We ran DFT (r2SCAN) on Y4SnGe2 in I-42d and found that its total solar absorptance of an opaque surface is 51 %, its visible light transmittance of a 10 nm film is 31 %, its spectral width of the indefinite-permittivity range is 0.00 eV and its interband ε2 averaged over 800–2500 nm is 25.
We ran DFT (r2SCAN) on BaMgPt2Ga in I-4m2 and found that its volume per atom is 22 A^3/atom.
When K2Zn2O3 in P21/c is calculated with DFT (r2SCAN), the magnitude of the Zn quadrupole coupling constant is 14.6 MHz and the highest-frequency Zn NQR line is 4.34 MHz.
When SrCa4Rh in Immm is calculated with DFT (r2SCAN), the Vzz(Sr) is -1.65 ×10²¹ V/m², the strontium electric field gradient (EFG) asymmetry parameter is 0.45, the magnitude of the Sr quadrupole coupling constant is 12.2 MHz, the highest-frequency Sr NQR line is 2.00 MHz, the Vzz(Rh) is -8.27 ×10²¹ V/m² and the rhodium electric field gradient (EFG) asymmetry parameter is 0.70.
We ran DFT (r2SCAN) on eta-W3Mn3C and found that its log-log slope of magnetic moment versus volume is 2.33 and its inverse volume compressibility is 207 GPa.
When Sr5ZnGa2 in I4/mcm is calculated with DFT (r2SCAN), the ρλ figure of merit along the worst transport axis is 61.9 ×10⁻¹⁶ Ω m² and the spin polarization P of the electric current is -14 %.
When C16H11ClOSe in P-1 is calculated with r2SCAN+rVV10, the avg. Bader vol. (C) is 10.9 Å^3, the avg. Bader vol. (H) is 6.5 Å^3, the avg. Bader vol. (O) is 16.4 Å^3, the avg. Bader vol. (Se) is 18.2 Å^3 and the avg. Bader vol. (Cl) is 30.5 Å^3.
When MgHf2ZrN in P4/mmm is calculated with DFT (r2SCAN), the Im ε_inter at ħω = 0.5 eV is 16, the Im ε_inter at ħω = 0.75 eV is 22, the Im ε_inter at ħω = 1 eV is 30, the Im ε_inter at ħω = 1.25 eV is 24, the Im ε_inter at ħω = 1.5 eV is 20 and the Im ε_inter at ħω = 2 eV is 18.